HSE06 (partly with r2SCAN force constants) + T-matrix and Boltzmann transport predicts that Y on Al's site in wurtzite AlN in P63mc (neutral, 1e20 defects/cm³) (remark: the same calculation in r2SCAN missed its lab check) has an average rate of phonon scattering by defects at 2 THz of 2.6 ns⁻¹, an average rate of phonon scattering by defects at 3 THz of 50 ns⁻¹, an average rate of phonon scattering by defects at 4 THz of 480 ns⁻¹, an average rate of phonon scattering by defects at 6 THz of 100 ns⁻¹, an average rate of phonon scattering by defects at 8 THz of 93 ns⁻¹ and an average rate of phonon scattering by defects at 12 THz of 70 ns⁻¹. PBEsol (partly with r2SCAN force constants) + T-matrix and Boltzmann transport gives a Pb_C center in 4H-SiC (4H polytype, C(h) site, q = 0, defect concentration 1×10²⁰ cm⁻³) (remark: the same calculation in r2SCAN missed its lab check; from a small supercell, whose images affect the defect strongly) an average rate of phonon scattering by defects at 2 THz of 17 ns⁻¹, an average rate of phonon scattering by defects at 3 THz of 1000 ns⁻¹, an average rate of phonon scattering by defects at 4 THz of 72 ns⁻¹, an average rate of phonon scattering by defects at 6 THz of 47 ns⁻¹, an average rate of phonon scattering by defects at 8 THz of 130 ns⁻¹ and an average rate of phonon scattering by defects at 12 THz of 120 ns⁻¹. r2SCAN + T-matrix and Boltzmann transport predicts that a H_P center in zincblende BP in F-43m, cubic (1×10²⁰ cm⁻³ neutral defects, H displaced from the lattice site after relaxation) (remark: this method missed its lab check) has an average rate of phonon scattering by defects at 1.5 THz of 0.23 ns⁻¹, an average rate of phonon scattering by defects at 2 THz of 0.75 ns⁻¹, an average rate of phonon scattering by defects at 3 THz of 4.2 ns⁻¹, an average rate of phonon scattering by defects at 4 THz of 16 ns⁻¹, an average rate of phonon scattering by defects at 6 THz of 130 ns⁻¹ and an average rate of phonon scattering by defects at 8 THz of 160 ns⁻¹. PBEsol (partly with r2SCAN force constants) + T-matrix and Boltzmann transport predicts that a Hf_In center in zincblende InAs in F-43m, cubic (charge +1, defect conc. 1E20 cm-3, w/o free-carrier scattering) (remark: the same calculation in r2SCAN missed its lab check on dopants that give free carriers; the defect's scattering is probably a little low; the host's gap nearly or wholly closes in this functional) has an average rate of phonon scattering by defects at 0.5 THz of 0.23 ns⁻¹, an average rate of phonon scattering by defects at 1 THz of 11 ns⁻¹, an average rate of phonon scattering by defects at 1.5 THz of 45 ns⁻¹ and an average rate of phonon scattering by defects at 2 THz of 21 ns⁻¹.